Calculated properties

Compound & System & Theory & Remark & Thermodynamic energy threshold E_thr at 0 K [eV] \\
\hline
O⁻ + GaCl⁺ ion-pair channel of gas-phase GaOCl under electron impact & - & r2SCAN-D4//ωB97X-D3(BJ) & not checked against measurements & 11.59 \\
F⁺ fragment ion production via e⁻ + GaF3(C2H4) → GaF2(C2H4) + F⁺ + 2e⁻ in the gas phase & - & B2GP-PLYP-D3(BJ)//ωB97X-D3(BJ) & not checked against measurements & 22.65 \\
gas-phase ion-pair formation e⁻ + Sn(OMe)3 → Sn(OMe)2⁻ + OCH3⁺ (rearranged) + e⁻ & - & B2GP-PLYP-D3(BJ)//ωB97X-D3(BJ) & not checked against measurements & 7.71 \\
gas-phase ion-pair formation e⁻ + YMe2(OH) → YMe2⁺ + OH⁻ + e⁻ & - & B2GP-PLYP-D3(BJ)//ωB97X-D3(BJ) & not checked against measurements & 9.43 \\
gas-phase ion-pair formation e⁻ + YH(OMe)2 → YH(OMe)⁺ + OCH3⁻ + e⁻ & - & CCSD(T)//ωB97X-D3(BJ) & not checked against measurements & 9.25 \\
the gas-phase dissociative ionization e⁻ + Mo(O)Et → MoEt + O⁺ + 2 e⁻ & - & ωB97M-V//ωB97X-D3(BJ) & not checked against measurements & 19.83 \\
gas-phase DI channel e⁻ + PtOF2 → 2e⁻ + PtOF⁺ + F & - & ωB97M-V//ωB97X-D3(BJ) & not checked against measurements & 13.53 \\
gas-phase dissociative electron attachment e⁻ + SnMe2Cl2 → SnMeCl2 + CH3⁻ & - & PBE0-D3(BJ)//ωB97X-D3(BJ) & not checked against measurements & 2.88 \\
gas-phase dissociative ionization e⁻ + nPrNH2 → C2H5 + CH2NH2⁺ + 2 e⁻ & parent molecule: propylamine & PBE0-D3(BJ)//ωB97X-D3(BJ) & - & 9.66 \\
H⁻ + HCOF⁺ ion-pair channel of gas-phase CH2FO under electron impact & parent molecule: fluoromethoxy radical & PBE0-D3(BJ)//ωB97X-D3(BJ) & not checked against measurements & 12.08 \\
Br⁻ + MoBr(CO)3⁺ ion-pair channel of gas-phase MoBr2(CO)3 under electron impact & - & PBE0-D3(BJ)//ωB97X-D3(BJ) & not checked against measurements; a ground state's spin is unsure & 7.68 \\
gas-phase ion-pair formation e⁻ + Mo(MeCp)(CO) → Mo(MeCp)⁻ + CO⁺ + e⁻ & - & r2SCAN-D4//ωB97X-D3(BJ) & not checked against measurements; a ground state's spin is unsure & 15.25 \\
gas-phase electron-impact dissociative ionization e + IrF(CO)2 → IrF(CO)⁺ + CO + 2e & - & B2GP-PLYP-D3(BJ)//ωB97X-D3(BJ) & not checked against measurements; includes a large, rough spin-orbit shift & 12.61 \\
the gas-phase dissociative ionization e⁻ + AlCl2(SH) → AlCl2⁺ + SH + 2 e⁻ & - & PBE0-D3(BJ)//ωB97X-D3(BJ) & not checked against measurements & 11.81 \\
the gas-phase ion-pair formation e⁻ + ZrCl4(thf) → ZrCl4⁻ + THF⁺ + e⁻ & thf: tetrahydrofuran & r2SCAN-D4//ωB97X-D3(BJ) & not checked against measurements & 8.30 \\
gas-phase electron-impact dissociative ionization e + GaH2(NiPr2) → GaH2⁺ + NiPr2 + 2e & - & B2GP-PLYP-D3(BJ)//ωB97X-D3(BJ) & not checked against measurements & 10.44 \\
gas-phase DI channel e⁻ + AlFI2 → 2e⁻ + AlFI⁺ + I & - & r2SCAN-D4//ωB97X-D3(BJ) & not checked against measurements & 11.22 \\
I⁺ fragment ion production via e⁻ + GeI2 → GeI + I⁺ + 2e⁻ in the gas phase & - & PBE0-D3(BJ)//ωB97X-D3(BJ) & not checked against measurements & 13.10 \\
the gas-phase ion-pair formation e⁻ + CH2=CMeCOOMe → CH3OC(O)CCH2⁺ (rearranged) + CH3⁻ + e⁻ & parent molecule: methyl methacrylate & ωB97M-V//ωB97X-D3(BJ) & not checked against measurements & 12.34 \\
the gas-phase dissociative electron attachment e⁻ + SnHBr → SnH⁻ + Br & - & r2SCAN-D4//ωB97X-D3(BJ) & not checked against measurements & 2.06 \\
the gas-phase dissociative ionization e⁻ + Al(OiPr)3 → Al(OiPr)2⁺ (rearranged) + OiPr + 2 e⁻ & - & PBE0-D3(BJ)//ωB97X-D3(BJ) & not checked against measurements & 11.25 \\
the gas-phase dissociative ionization e⁻ + Pd(allyl)2 → Pd(allyl)⁺ + allyl + 2 e⁻ & - & PBE0-D3(BJ)//ωB97X-D3(BJ) & not checked against measurements & 9.27 \\
the gas-phase dissociative ionization e⁻ + SnHEt2 → SnHEt + C2H5⁺ + 2 e⁻ & - & PBE0-D3(BJ)//ωB97X-D3(BJ) & not checked against measurements & 9.71 \\
the gas-phase dissociative ionization e⁻ + BMe2(OtBu) → BMe(OtBu)⁺ + CH3 + 2 e⁻ & - & ωB97M-V//ωB97X-D3(BJ) & not checked against measurements & 9.43 \\